First-principles data

With HSE06 ΔSCF on r²SCAN+rVV10 geometries, we obtain for an O atom (in C7H17HfN2O2; bonded to C and Hf; one of 2 alike) of the adsorbed product of the step O-Hf(NEtMe)3* + HCOOH → O-Hf(NEtMe)2(O2CH)* + HNEtMe (earlier: Hf(NEtMe)4 binds at O-H and loses NEtMe as HNEtMe) on (101) face of alpha-cristobalite SiO₂ carrying 4.9 hydroxyls per square nanometre as single silanols (coverage = 0.61/nm2) (remark: its lab check passed, but had no case like this; the product may have lower forms; less sure, as electrons probably drifted into a level that the hole pulls down) a BE(O 1s) relative to E_vac of the surface prior to adsorption (single-line experimental calibration) of 538.52 eV and an O 1s CLS relative to the substrate component of 0.57 eV.